Computed values

Compound, Space group, Theory, Calculated electronic band gap [eV], measured
TlI-type silver chloride, Cmcm, HSE, 1.86, AgCl (Fm-3m): band gap = 3.2 eV (indirect)